Calculated properties

cubic intermetallic ScAgZn2 (No. 225) / LDA / mean atomic volume 15.3 Å³/atom
monoclinic intermetallic Mg4Pt3AuGa2 (No. 5) / HSE06 / heat of formation -0.79 eV/atom
LiCdInSe3 (Cm), +2.4% biaxial strain in the (001) plane / r2SCAN (remark: without LO-TO splitting) / ω_max(Γ) 358 1/cm
tetragonal intermetallic ZrAgGa2 (No. 123) / PET-OMAD-S (machine-learned potential) / incompressibility 106 GPa
tetragonal BaRuSb (barium ruthenium antimonide) (No. 129) / mBEEF / electronic density of states near the Fermi level (within about 0.2 eV) 0.717 states/eV per atom
hexagonal Nb2Si (niobium silicide) (No. 189) / PET-OMAD-S (machine-learned potential) / mean atomic volume 16.2 Å³/atom
rhombohedral CaTl2O2 (calcium thallium oxide) (No. 166) / HSE06+D3(BJ) / calculated Eg (direct) 2.320 eV
rhombohedral LaCuS2 (lanthanum copper sulfide) (No. 166) / PBEsol / calculated energy gap 2.13 eV
tetragonal Bi2 Li2 O2 S1 Se1 (No. 99) / PBEsol (remark: doubtful) / directional harmonic mean hole mass ⟨1/mh*⟩⁻¹ 0.808 m_0
trigonal Hg1 S4 Se4 Zn7 (No. 156) / MN12-SX / calculated energy gap 1.19 eV
TlVF6 (R-3m) / rVV10 / elastic modulus C13 9.84 GPa / elastic modulus C33 48.65 GPa / elastic modulus C44 3.86 GPa / VRH Poisson's ratio 0.337 / vL (polycrystal) 2.761 km s⁻¹ / vt (polycrystal) 1.368 km s⁻¹
monoclinic intermetallic LaCuGa (No. 12) / LDA / electronic density of states near the Fermi level (within about 0.2 eV) 0.754 states/eV per atom